Simulation summary

DFT (PBE) run on Cd1 Cu4 Mg1 Se8 Si2 in No. 6, biaxially strained by -1% in the (001) plane finished: calculated minimum direct band gap = 0.812 eV
PBE+D3(BJ) run on Mo1 S4 Se4 W3 in No. 6, under uniaxial strain of -0.75% in the [010] direction finished: orientationally averaged effective hole mass (harmonic average) = 0.803 m_0, energy relative to the unstrained structure = 0.738 meV/atom, stress along the uniaxial loading direction (positive for tension) = -1.627 GPa
rev-vdW-DF2 run on ThCr2Si2-type SrPd₂Sb₂ in No. 139, biaxially strained by +1.5% in the (001) plane finished: D(E) averaged from about 0.2 eV below to about 0.2 eV above E_F = 0.372 states/eV per atom
DFT (PBE) run on Ba2CoS2Br2 in I4/mmm, no spin finished: unit-cell edge length a = 4.561 Å, cell length c = 18.39 Å, calculated density = 4.839 g/cc, mean NN distance = 2.870 Å